DFT results

When the N-N pair (N$_\text{O}$–N$_\text{O}$) in monoclinic hafnia [#14] (at O sites with 3 Hf neighbors (average 2.08 Å) and 3 Hf neighbors (average 2.08 Å), spin moment 1 μB in the +3 charge state and 2 μB in the +2 charge state, with the +3 charge state in a metastable structure) is calculated with DD-r2SCAN (remark: it has rearranged away from the named sites; the spin is unsure; the host also self-traps holes; such values missed their lab check), the emission FWHM at 0 K for hole capture in charge state +2 is 0.56 eV.